r2SCAN+rVV10 predicts that amorphous Ti50Zr32La18 oxide (remark: a learned potential made the glass) has a harmonic heat capacity (500 K) of 0.595 J/(g K) and a harmonic heat capacity (600 K) of 0.616 J/(g K). r2SCAN meta-GGA gives SnSiInOx glass (Sn:Si:In = 72:19:9) (remark: a learned potential made the glass) a static dielectric constant of 12.973. r2SCAN meta-GGA predicts that Fe–Co–B glass (73 at.% Fe, 15 at.% Co and 12 at.% B) (remark: a learned potential made the glass; some cells are partly ordered) has a harmonic heat capacity (500 K) of 0.468 J/(g K) and a harmonic heat capacity (600 K) of 0.475 J/(g K). r2SCAN+rVV10 predicts that amorphous Ge29Si13Te42Se16 (remark: a learned potential made the glass; this method failed its lab check; its conductivities tend to be low) has a Allen-Feldman thermal conductivity (600 K) of 0.139 W/(m K).